First-principles data

## 2H-copper indium oxide (space group No. 194)
PET-MAD-S 1.6 (machine-learned potential) results
polycrystalline shear modulus in the Voigt-Reuss-Hill approximation: 36.75 GPa
VRH-averaged elastic modulus E: 101.0 GPa
second-order elastic constant C11: 177.2 GPa
second-order elastic constant C12: 77.41 GPa
second-order elastic constant C13: 109.3 GPa
second-order elastic constant C33: 332.3 GPa